Computed values

crystal & space group & system & functional & remark & result & measured \\
\hline
PtZn3 & Pm-3m & neutral Zn-site vacancy, 32-atom host supercell & vdW-DF2 & - & near-Fermi-level density of states (DOS, window half-width ≈ 0.4 eV) 0.346 states/eV per atom & - \\
D019 Ir3Mo & - & Fe dopant on an Ir site, 1 in every 18 substituted & DFT-r2SCAN & - & substitution energy 0.47 eV & - \\
MoIr7 & Fm-3m & Co substituting for Ir (next to 12 Ir), 1 in 28 & DFT-r2SCAN & - & substitution energy 0.14 eV & - \\
Zr3FeCu & C2/m & (110) surface, 9.1 Å film & MS-B86bl & doubtful: it includes the strain energy of another functional's geometry & surface energy per unit area 1.92 J/m2 & - \\
AlCuSe2 & P4_2/m & (1 0 1) surface, t_film = 4.2 Å & PBEsol+D3(BJ) & doubtful: it includes the strain energy of another functional's geometry & surface energy per unit area 0.57 J/m2 & - \\
As2EuRu2 & - & slab model of the (101) surface, about 8 Å thick, with phosphorus in place of the outermost arsenic & DFT-PBEsol & - & vacuum work function 4.58 eV & - \\
zinc-blende CdS & F-43m & As substituting for Cd, 1 in 16 & DFT-HSE06 & - & calculated largest energy gap near the Fermi level 1.835 eV; calculated highest occupied to lowest unoccupied eigenvalue gap 0.000 eV & undoped CdS (sphalerite, F-43m): band gap = 2.42 eV (298 K) \\
Ca2Fe2O4BrCl & Cm & - & DFT-HSE06 & - & calculated energy gap 2.82 eV & - \\
Ag2CaIn & Fm-3m & - & DFT-HSE06 & doubtful: it includes the strain energy of another functional's geometry & formation energy per atom -0.30 eV per atom & - \\
CsKNa2Te2 & P-3m1 & (10-10) surface, t_film = 9.3 Å & mBEEF & - & EA 2.52 eV & - \\
SeSnTe & Pnma & (0 1 0) surface, t_film = 8.1 Å & DFT-HSE06 & - & EA 4.35 eV & - \\
FeHfNiSi2 & I-4m2 & - & DFT-PBEsol & - & lattice constant a 3.698 Å; unit-cell parameter c 9.618 Å; ρ 8.815 g/cm3; average nearest-neighbor distance ⟨d_NN⟩ 2.356 Å; minimum nearest-neighbour distance 2.231 Å & - \\